Calculated properties

[HSE06] YAl₃N₄ (Cm), interstitial magnesium atom, ordered phase of the alloy: r_min(Mg–N), charge state q = +2 = 2.10 Å, r_min(Mg–N), charge state q = 0 = 2.09 Å
[HSE06] ScAl7N8 (Cm), Mg on Sc's site, an ordered alloy: r_min(Mg–N), charge state q = 0 = 1.98 Å, off-center distance of the Mg dopant, charge state 0 = 0.04 Å, r_min(Mg–N), charge state q = -1 = 2.01 Å, off-center distance of the Mg dopant, charge state -1 = 0.03 Å
[r2SCAN] boron nitride (F4̄3m), interstitial magnesium atom: r_min(Mg–N), charge state q = +1 = 1.77 Å, r_min(Mg–N), charge state q = 0 = 1.75 Å
[r2SCAN] beta-silicon nitride (P6₃/m), interstitial magnesium atom: r_min(Mg–N), charge state q = 0 = 2.06 Å